Within HSE06 ΔSCF, a Si atom (bonded to 3 O at 1.61 to 1.66 Å and 1 Si at 2.50 Å; 1.2 Å from the defect's centre; 2.5 Å into the amorphous SiO2 from the Si0.5Ge0.5/SiO2 interface at the channel's upper face) at an O vacancy (charge 0; 2.3 Å into the amorphous SiO2 from the Si0.5Ge0.5/SiO2 interface at the channel's upper face) in a stack of HfO₂/SiO₂/strained-Si₀.₅Ge₀.₅(001) stack (Si in-plane lattice parameter) (remark: atoms' shifts narrowly missed their lab check; one small model of the interface; the alloy is an ordered stand-in; the frozen core made Si's shifts 12% too large in test molecules) is found to have a Si 2p binding energy shift with respect to the same atom without the defect of -0.70 eV.

Within r2SCAN ΔSCF on HSE06 geometries, a Si atom (bonded to 4 Si at 2.37 to 2.40 Å; 6.7 Å from the defect's centre; 1.6 Å into the Si from the Si/SiO2 interface at the channel's upper face) at interstitial H (charge -1; 2.7 Å into the amorphous SiO2 from the SiO2/ZrO2 interface nearest the channel's upper face) in a stack of film of ZrO₂ on SiO₂-covered Si(001) (remark: atoms' shifts narrowly missed their lab check; one small model of the interface; the frozen core made Si's shifts 12% too large in test molecules) is found to have a Si 2p binding energy shift with respect to the same atom without the defect of -0.03 eV.

Within PBEsol ΔSCF on HSE06 geometries, a Si atom (bonded to 1 H at 1.55 Å, 2 Si at 2.36 to 2.38 Å and 1 P at 2.37 Å; bonded to the added H and P; 1.3 Å into the Si0.75Ge0.25 from the Si0.75Ge0.25/SiO2 interface at the channel's upper face) at P on Si's site with added H (charge 0; 1.9 Å into the Si0.75Ge0.25 from the Si0.75Ge0.25/SiO2 interface at the channel's upper face) in a stack of HfO₂/SiO₂/strained-Si₀.₇₅Ge₀.₂₅(001) stack (Si in-plane lattice parameter) (remark: atoms' shifts narrowly missed their lab check; one small model of the interface; the alloy is an ordered stand-in; the frozen core made Si's shifts 12% too large in test molecules) is found to have a Si 2p binding energy shift with respect to the same atom without the defect of 0.27 eV, a Si 2p ΔBE, initial-state part (with defect minus without, same atom) of 0.20 eV and a Si 2p chemical shift due to final-state effects, relative to the same atom in the defect-free system of 0.07 eV.

A Si atom (bonded to 1 H at 1.48 Å, 2 O at 1.64 to 1.65 Å and 1 Si at 2.31 Å; bonded to the added H; 0.2 Å into the Si0.5Ge0.5 from the interface) at interstitial H (charge 0; spin moment 1 μB; 0.6 Å into the amorphous SiO2 from the interface) in a stack of SiO₂ on (001)-oriented Si₀.₅Ge₀.₅ strained to match the silicon lattice was studied in HSE06 ΔSCF (remark: atoms' shifts narrowly missed their lab check; one small model of the interface; the alloy is an ordered stand-in; the mean of any spin-split line; includes a wider rearrangement of the stack; the frozen core made Si's shifts 12% too large in test molecules), where its Si 2p core-level shift relative to the mean binding energy inside defect-free Si₀.₅Ge₀.₅ equals 1.90 eV.

Within HSE06 ΔSCF, a Si atom (bonded to 1 O at 1.68 Å and 3 Si at 2.39 to 2.49 Å; 1.3 Å from the defect's centre; 0.3 Å into the Si from the Si/SiO2 interface at the channel's upper face) at an O vacancy (charge 0; 0.1 Å into the amorphous SiO2 from the Si/SiO2 interface at the channel's upper face) in a stack of film of Hf₀.₅Zr₀.₅O₂ on SiO₂-covered Si(001) (remark: atoms' shifts narrowly missed their lab check; one small model of the interface; the frozen core made Si's shifts 12% too large in test molecules) is found to have a Si 2p binding energy shift with respect to the same atom without the defect of -0.65 eV.

Within PBEsol ΔSCF on HSE06 geometries, a Si atom (bonded to 3 N at 1.71 to 1.75 Å; 1.8 Å from the defect's centre; 1.6 Å into the amorphous Si3N4 from the interface at the metal face (0001) of Al0.25Ga0.75N) at an N vacancy (charge +1; 1.2 Å into the amorphous Si3N4 from the interface at the metal face (0001) of Al0.25Ga0.75N) in a stack of Si₃N₄/Al₀.₂₅Ga₀.₇₅N stack with interfaces on the polar Al₀.₂₅Ga₀.₇₅N faces (remark: atoms' shifts narrowly missed their lab check; one small model of the interface; the frozen core made Si's shifts 12% too large in test molecules) is found to have a Si 2p binding energy shift with respect to the same atom without the defect of 0.46 eV, a Si 2p ΔBE, initial-state part (with defect minus without, same atom) of 1.04 eV and a Si 2p chemical shift due to final-state effects, relative to the same atom in the defect-free system of -0.58 eV.

Within r2SCAN ΔSCF on HSE06 geometries, a Si atom (bonded to 1 F at 1.60 Å, 1 O at 1.63 Å and 2 Si at 2.33 Å; bonded to the added F; 0.6 Å into the Si from the Si/SiO2 interface at the channel's upper face) at a Si dangling bond (backed by two Si and one O) with added F (charge 0; 0.1 Å into the amorphous SiO2 from the Si/SiO2 interface at the channel's upper face) in a stack of HfO2/SiO2 on Si(001) (model 2) (remark: atoms' shifts narrowly missed their lab check; one small model of the interface; the frozen core made Si's shifts 12% too large in test molecules) is found to have a Si 2p binding energy shift with respect to the same atom without the defect of 0.83 eV.

A substitutional Si impurity at the B site neighboring a substitutional Si impurity at the B site (SiB–SiB) in c-BAs (charge 0, atom: Si with 4 As at 2.28 to 2.49 Å and 1 Si at 2.53 Å, part of the defect) was studied in HSE06 ΔSCF on r2SCAN geometries (remark: such values missed their lab check; one k-point can split like atoms by about 0.3 eV; the frozen core may make Si's shifts 10 to 20% too large), where its Si 2p core-level shift with respect to Si_B in the +1 charge state equals -1.10 eV.

Within PBEsol ΔSCF on HSE06 geometries, a Si atom (bonded to 4 N at 1.72 Å; 2.3 Å from the defect's centre; 1.0 Å into the amorphous Si3N4 from the interface) at interstitial H (charge 0; spin moment 1 μB; 0.3 Å into the Si from the interface) in a stack of Si3N4 on Si(001) (remark: atoms' shifts narrowly missed their lab check; one small model of the interface; the mean of any spin-split line; the H stays a proton, with its electrons on the stack's own atoms; the frozen core made Si's shifts 12% too large in test molecules) is found to have a Si 2p binding energy shift with respect to the same atom without the defect of 0.03 eV.

A Si atom (bonded to 4 Si at 2.36 to 2.37 Å; 4.1 Å from the defect's centre; 0.7 Å into the Si from the interface) at interstitial H (charge +1; 1.3 Å into the Si from the interface) in a stack of Si strained to the in-plane lattice of Si₀.₇₅Ge₀.₂₅(001) was studied in PBEsol ΔSCF on HSE06 geometries (remark: atoms' shifts narrowly missed their lab check; one small model of the interface; the frozen core made Si's shifts 12% too large in test molecules), where its Si 2p binding energy shift with respect to the same atom without the defect equals 0.24 eV, its Si 2p ΔBE, initial-state part (with defect minus without, same atom) equals 0.25 eV and its Si 2p chemical shift due to final-state effects, relative to the same atom in the defect-free system equals -0.01 eV.

Within r2SCAN ΔSCF on HSE06 geometries, a Si atom (bonded to 3 C at 1.83 to 1.88 Å and 1 N at 1.90 Å; bonded to the added N; 1.0 Å into the 4H-SiC from the interface at the Si face (0001) of 4H-SiC) at a C dangling bond (backed by three Si, a C adatom over a second-layer C) with N in place of the C (charge +2; 0.1 Å into the 4H-SiC from the interface at the Si face (0001) of 4H-SiC) in a stack of SiO₂ on the (0001) and (000-1) surfaces of 4H-SiC (remark: atoms' shifts narrowly missed their lab check; one small model of the interface; a final state kept from drawing electrons into an empty level; the frozen core made Si's shifts 12% too large in test molecules) is found to have a Si 2p core-level shift relative to the mean binding energy inside defect-free 4H-SiC of 2.13 eV.

Within HSE06 ΔSCF, a Si atom (bonded to 1 O at 1.72 Å, 1 H at 1.73 Å and 3 Si at 2.32 to 2.36 Å; bonded to the added H; 1.2 Å into the Si from the interface) at interstitial H (charge -1; 2.6 Å into the Si from the interface) in a stack of SiO₂ on (110) silicon (remark: atoms' shifts narrowly missed their lab check; one small model of the interface; the frozen core made Si's shifts 12% too large in test molecules) is found to have a Si 2p binding energy shift with respect to the same atom without the defect of -1.09 eV.